Relaxed structures from a DFT study of the step PH3(g) → PH2* + H* (at the two atoms of one dimer (bare Si and bare Si)) on clean Si0.25Ge0.75(001)-2×1

They can include metastable forms, forms that only their symmetry keeps from distorting, and reference structures, such as a clean host or a free molecule. Many lattices were held, and may come from another functional. Learned potentials proposed many of the starting structures, and made any amorphous part.

A slab (83 Ge, 35 H, 1 P and 29 Si atoms), relaxed in r2SCAN+rVV10 with the first 64 atoms held:
148
Lattice="15.8444 0 0 0 15.8444 0 0 0 22" pbc="T T F"
H 1.981 0.81 4.75
H 5.942 0.81 4.75
H 9.903 0.81 4.75
H 13.864 0.81 4.75
H 1.981 3.152 4.75
H 5.942 3.152 4.75
H 9.903 3.152 4.75
H 13.864 3.152 4.75
H 1.981 4.771 4.75
H 5.942 4.809 4.782
H 9.903 4.771 4.75
H 13.864 4.771 4.75
H 1.981 7.113 4.75
H 5.942 7.075 4.782
H 9.903 7.113 4.75
H 13.864 7.113 4.75
H 1.981 8.732 4.75
H 5.942 8.732 4.75
H 9.903 8.732 4.75
H 13.864 8.77 4.782
H 13.864 11.036 4.782
H 1.981 11.074 4.75
H 5.942 11.074 4.75
H 9.903 11.074 4.75
H 1.981 12.731 4.782
H 5.942 12.731 4.782
H 9.903 12.693 4.75
H 13.864 12.693 4.75
H 1.981 14.997 4.782
H 5.942 14.997 4.782
H 9.903 15.035 4.75
H 13.864 15.035 4.75
Ge 1.981 1.981 5.75
Ge 5.942 1.981 5.75
Ge 9.903 1.981 5.75
Ge 13.864 1.981 5.75
Ge 1.981 5.942 5.75
Si 5.942 5.942 5.75
Ge 9.903 5.942 5.75
Ge 13.864 5.942 5.75
Ge 1.981 9.903 5.75
Ge 5.942 9.903 5.75
Ge 9.903 9.903 5.75
Si 13.864 9.903 5.75
Si 1.981 13.864 5.75
Si 5.942 13.864 5.75
Ge 9.903 13.864 5.75
Ge 13.864 13.864 5.75
Ge 0 1.981 7.151
Ge 3.961 1.981 7.151
Si 7.922 1.981 7.151
Ge 11.883 1.981 7.151
Ge 0 5.942 7.151
Si 3.961 5.942 7.151
Ge 7.922 5.942 7.151
Ge 11.883 5.942 7.151
Ge 0 9.903 7.151
Ge 3.961 9.903 7.151
Ge 7.922 9.903 7.151
Si 11.883 9.903 7.151
Ge 0 13.864 7.151
Ge 3.961 13.864 7.151
Si 7.922 13.864 7.151
Ge 11.883 13.864 7.151
Si 7.905 0.003 8.467
Ge 7.853 3.934 8.546
Ge 3.983 3.996 8.543
Ge 11.942 7.945 8.536
Ge 7.883 11.911 8.546
Si 11.907 11.856 8.49
Si 15.823 11.882 8.531
Ge 3.987 0.001 8.573
Ge 11.972 0.001 8.579
Si 15.826 0.004 8.552
Ge 11.895 3.957 8.577
Ge 15.769 3.962 8.564
Ge 0.023 7.922 8.583
Ge 3.992 7.894 8.553
Ge 7.904 7.919 8.566
Ge 3.946 11.881 8.577
Si 1.918 11.854 9.843
Si 1.96 15.832 9.824
Ge 9.886 15.798 9.826
Ge 9.858 3.942 9.892
Ge 1.948 3.985 9.867
Ge 9.937 7.945 9.887
Si 2.022 7.968 9.889
Ge 9.936 11.873 9.855
Ge 6.008 0.001 10.009
Si 13.935 0.029 10.02
Ge 13.892 7.918 10.047
Ge 13.845 11.892 9.953
Ge 13.832 3.926 10.093
Ge 5.915 3.972 10.076
Ge 5.956 7.917 10.059
Ge 5.921 11.895 10.055
Ge 1.976 1.945 11.204
Si 1.98 9.926 11.175
Si 9.883 9.913 11.212
Si 9.875 13.849 11.199
Ge 1.985 13.85 11.179
Ge 9.873 1.926 11.264
Ge 9.882 5.937 11.261
Ge 1.978 5.997 11.262
Ge 13.86 13.893 11.431
Si 13.864 1.927 11.465
Ge 5.905 1.968 11.514
Ge 13.917 5.939 11.537
Ge 5.962 9.91 11.507
Ge 13.876 9.927 11.468
Ge 5.963 13.882 11.52
Ge 5.982 5.954 11.555
Si 8.074 13.78 12.742
Ge 11.751 14.035 12.746
Ge 11.826 1.829 12.804
Si 3.826 1.852 12.771
Ge 0.046 2.09 12.792
Ge 11.815 5.999 12.836
Ge 3.834 9.824 12.76
Ge 11.758 9.859 12.751
Ge 0.136 9.968 12.768
Ge 8.079 9.981 12.791
Ge 0.078 13.71 12.806
Si 3.862 14.04 12.755
Ge 7.962 2.071 12.911
Si 0.113 5.83 12.854
Ge 8.067 5.9 12.894
Ge 3.892 6.082 12.878
Si 0.993 7.867 13.517
Si 8.916 15.832 13.535
Ge 2.975 3.942 13.602
Ge 2.985 11.968 13.566
Ge 10.804 11.95 13.576
Ge 0.986 15.831 13.6
Ge 10.88 3.913 13.661
Si 11.048 7.947 14.025
Si 8.647 7.966 14.021
Si 8.512 11.94 14.216
Ge 3.39 0.012 14.358
Ge 0.58 3.964 14.407
Ge 3.269 7.984 14.423
Ge 0.613 11.844 14.429
Ge 11.217 15.832 14.421
Ge 8.507 3.973 14.501
H 11.606 7.989 15.408
H 6.595 8.023 15.855
P 7.973 7.868 16.183
H 8.16 9.26 16.418

A slab (83 Ge, 35 H, 1 P and 29 Si atoms), relaxed in rev-vdW-DF2 with the first 64 atoms held:
148
Lattice="15.8444 0 0 0 15.8444 0 0 0 22" pbc="T T F"
H 1.981 0.81 4.75
H 5.942 0.81 4.75
H 9.903 0.81 4.75
H 13.864 0.81 4.75
H 1.981 3.152 4.75
H 5.942 3.152 4.75
H 9.903 3.152 4.75
H 13.864 3.152 4.75
H 1.981 4.771 4.75
H 5.942 4.809 4.782
H 9.903 4.771 4.75
H 13.864 4.771 4.75
H 1.981 7.113 4.75
H 5.942 7.075 4.782
H 9.903 7.113 4.75
H 13.864 7.113 4.75
H 1.981 8.732 4.75
H 5.942 8.732 4.75
H 9.903 8.732 4.75
H 13.864 8.77 4.782
H 13.864 11.036 4.782
H 1.981 11.074 4.75
H 5.942 11.074 4.75
H 9.903 11.074 4.75
H 1.981 12.731 4.782
H 5.942 12.731 4.782
H 9.903 12.693 4.75
H 13.864 12.693 4.75
H 1.981 14.997 4.782
H 5.942 14.997 4.782
H 9.903 15.035 4.75
H 13.864 15.035 4.75
Ge 1.981 1.981 5.75
Ge 5.942 1.981 5.75
Ge 9.903 1.981 5.75
Ge 13.864 1.981 5.75
Ge 1.981 5.942 5.75
Si 5.942 5.942 5.75
Ge 9.903 5.942 5.75
Ge 13.864 5.942 5.75
Ge 1.981 9.903 5.75
Ge 5.942 9.903 5.75
Ge 9.903 9.903 5.75
Si 13.864 9.903 5.75
Si 1.981 13.864 5.75
Si 5.942 13.864 5.75
Ge 9.903 13.864 5.75
Ge 13.864 13.864 5.75
Ge 0 1.981 7.151
Ge 3.961 1.981 7.151
Si 7.922 1.981 7.151
Ge 11.883 1.981 7.151
Ge 0 5.942 7.151
Si 3.961 5.942 7.151
Ge 7.922 5.942 7.151
Ge 11.883 5.942 7.151
Ge 0 9.903 7.151
Ge 3.961 9.903 7.151
Ge 7.922 9.903 7.151
Si 11.883 9.903 7.151
Ge 0 13.864 7.151
Ge 3.961 13.864 7.151
Si 7.922 13.864 7.151
Ge 11.883 13.864 7.151
Si 7.904 0.003 8.473
Si 11.909 11.848 8.504
Ge 3.981 0.001 8.618
Ge 11.973 0.001 8.627
Si 15.826 0.004 8.579
Ge 7.846 3.928 8.584
Ge 3.981 4.002 8.574
Ge 11.888 3.956 8.619
Ge 15.762 3.962 8.61
Ge 0.035 7.921 8.622
Ge 3.987 7.886 8.591
Ge 7.911 7.918 8.609
Ge 11.944 7.95 8.573
Ge 3.939 11.881 8.613
Ge 7.888 11.918 8.583
Si 15.835 11.882 8.562
Ge 1.95 3.984 9.948
Si 1.916 11.849 9.91
Ge 9.957 11.867 9.917
Si 1.941 15.828 9.884
Ge 9.863 15.786 9.89
Ge 9.85 3.932 9.976
Ge 9.943 7.946 9.977
Si 2.023 7.972 9.97
Ge 13.845 11.89 9.985
Si 13.951 0.031 10.069
Ge 5.905 3.975 10.147
Ge 5.957 7.917 10.125
Ge 13.899 7.918 10.109
Ge 5.918 11.9 10.116
Ge 6.025 15.842 10.058
Ge 13.823 3.919 10.169
Ge 1.968 1.927 11.311
Si 1.984 9.93 11.265
Si 9.891 9.923 11.32
Ge 1.981 13.85 11.274
Si 9.865 13.84 11.291
Ge 9.857 1.906 11.389
Ge 9.896 5.927 11.389
Ge 1.987 6.004 11.385
Si 13.863 1.907 11.54
Ge 13.883 9.937 11.549
Ge 13.86 13.892 11.494
Ge 5.897 1.96 11.604
Ge 13.934 5.942 11.635
Ge 5.968 9.914 11.6
Ge 5.967 13.886 11.614
Ge 5.991 5.958 11.661
Si 3.825 1.827 12.893
Ge 11.842 1.797 12.929
Ge 0.019 2.102 12.921
Ge 3.834 9.81 12.88
Ge 11.769 9.868 12.882
Ge 0.145 9.974 12.887
Ge 8.085 10.017 12.923
Ge 0.062 13.677 12.933
Si 8.079 13.767 12.854
Si 3.865 14.072 12.866
Ge 11.751 14.071 12.852
Si 0.113 5.813 12.995
Ge 11.844 6.006 12.995
Ge 3.911 6.109 13.038
Ge 7.933 2.082 13.074
Ge 8.068 5.888 13.051
Ge 2.965 3.936 13.743
Si 1.003 7.854 13.656
Ge 2.974 11.985 13.696
Ge 10.774 11.973 13.724
Ge 0.988 15.823 13.747
Si 8.92 15.825 13.669
Ge 10.882 3.9 13.825
Si 8.641 7.984 14.163
Si 11.047 7.962 14.186
Si 8.45 11.968 14.427
Ge 3.432 0.01 14.558
Ge 0.537 3.959 14.611
Ge 3.286 8.006 14.643
Ge 0.582 11.829 14.632
Ge 11.238 15.824 14.633
Ge 8.474 3.975 14.735
H 11.615 8.018 15.579
H 6.542 8.044 15.97
P 7.925 7.891 16.333
H 8.1 9.298 16.564

A slab (83 Ge, 35 H, 1 P and 29 Si atoms), relaxed in PBEsol with the first 64 atoms held:
148
Lattice="15.8444 0 0 0 15.8444 0 0 0 22" pbc="T T F"
H 1.981 0.81 4.75
H 5.942 0.81 4.75
H 9.903 0.81 4.75
H 13.864 0.81 4.75
H 1.981 3.152 4.75
H 5.942 3.152 4.75
H 9.903 3.152 4.75
H 13.864 3.152 4.75
H 1.981 4.771 4.75
H 5.942 4.809 4.782
H 9.903 4.771 4.75
H 13.864 4.771 4.75
H 1.981 7.113 4.75
H 5.942 7.075 4.782
H 9.903 7.113 4.75
H 13.864 7.113 4.75
H 1.981 8.732 4.75
H 5.942 8.732 4.75
H 9.903 8.732 4.75
H 13.864 8.77 4.782
H 13.864 11.036 4.782
H 1.981 11.074 4.75
H 5.942 11.074 4.75
H 9.903 11.074 4.75
H 1.981 12.731 4.782
H 5.942 12.731 4.782
H 9.903 12.693 4.75
H 13.864 12.693 4.75
H 1.981 14.997 4.782
H 5.942 14.997 4.782
H 9.903 15.035 4.75
H 13.864 15.035 4.75
Ge 1.981 1.981 5.75
Ge 5.942 1.981 5.75
Ge 9.903 1.981 5.75
Ge 13.864 1.981 5.75
Ge 1.981 5.942 5.75
Si 5.942 5.942 5.75
Ge 9.903 5.942 5.75
Ge 13.864 5.942 5.75
Ge 1.981 9.903 5.75
Ge 5.942 9.903 5.75
Ge 9.903 9.903 5.75
Si 13.864 9.903 5.75
Si 1.981 13.864 5.75
Si 5.942 13.864 5.75
Ge 9.903 13.864 5.75
Ge 13.864 13.864 5.75
Ge 0 1.981 7.151
Ge 3.961 1.981 7.151
Si 7.922 1.981 7.151
Ge 11.883 1.981 7.151
Ge 0 5.942 7.151
Si 3.961 5.942 7.151
Ge 7.922 5.942 7.151
Ge 11.883 5.942 7.151
Ge 0 9.903 7.151
Ge 3.961 9.903 7.151
Ge 7.922 9.903 7.151
Si 11.883 9.903 7.151
Ge 0 13.864 7.151
Ge 3.961 13.864 7.151
Si 7.922 13.864 7.151
Ge 11.883 13.864 7.151
Si 7.904 0.003 8.464
Ge 11.946 7.947 8.546
Si 11.907 11.853 8.491
Si 15.824 11.882 8.537
Ge 3.989 0.001 8.587
Ge 11.976 0.001 8.593
Si 15.826 0.004 8.555
Ge 7.845 3.931 8.556
Ge 3.984 3.998 8.551
Ge 11.892 3.956 8.59
Ge 15.762 3.961 8.577
Ge 0.03 7.921 8.595
Ge 3.994 7.891 8.563
Ge 7.907 7.919 8.579
Ge 3.942 11.881 8.586
Ge 7.883 11.914 8.557
Si 1.954 15.83 9.834
Ge 9.878 15.791 9.841
Ge 9.852 3.937 9.915
Ge 1.947 3.985 9.887
Ge 9.94 7.945 9.914
Si 2.025 7.972 9.912
Si 1.915 11.85 9.857
Ge 9.942 11.871 9.872
Ge 6.018 0.001 10.023
Si 13.945 0.029 10.03
Ge 13.843 11.891 9.958
Ge 13.827 3.921 10.117
Ge 5.91 3.973 10.1
Ge 5.957 7.916 10.079
Ge 13.897 7.915 10.063
Ge 5.918 11.9 10.072
Ge 1.972 1.938 11.232
Si 1.979 9.929 11.199
Si 9.886 9.918 11.246
Ge 1.981 13.849 11.199
Si 9.867 13.845 11.227
Ge 9.865 1.916 11.301
Ge 9.886 5.933 11.301
Ge 1.978 6.001 11.297
Ge 13.861 13.892 11.442
Si 13.866 1.916 11.482
Ge 5.902 1.964 11.541
Ge 5.964 9.913 11.529
Ge 13.879 9.929 11.484
Ge 5.962 13.886 11.548
Ge 13.926 5.938 11.564
Ge 5.985 5.955 11.588
Si 3.822 1.834 12.802
Ge 11.833 1.805 12.833
Ge 0.038 2.099 12.826
Ge 3.832 9.817 12.787
Ge 11.765 9.861 12.783
Ge 0.138 9.974 12.797
Ge 8.08 10.004 12.826
Ge 0.074 13.685 12.835
Si 8.073 13.767 12.773
Si 3.858 14.068 12.778
Ge 11.752 14.064 12.767
Si 0.116 5.811 12.895
Ge 8.068 5.891 12.946
Ge 11.827 6.002 12.879
Ge 3.894 6.1 12.92
Ge 7.954 2.081 12.961
Si 1.018 7.858 13.515
Si 8.941 15.83 13.533
Ge 2.954 3.941 13.611
Ge 2.963 11.981 13.566
Ge 10.78 11.966 13.574
Ge 1.003 15.823 13.607
Ge 10.865 3.902 13.672
Si 8.643 7.977 14.053
Si 11.038 7.953 14.058
Si 8.496 11.95 14.284
Ge 3.396 0.013 14.421
Ge 0.57 3.957 14.469
Ge 3.274 7.996 14.484
Ge 0.609 11.834 14.485
Ge 11.222 15.832 14.486
Ge 8.507 3.973 14.572
H 11.601 8 15.454
H 6.598 8.033 15.891
P 7.991 7.9 16.229
H 8.147 9.319 16.413
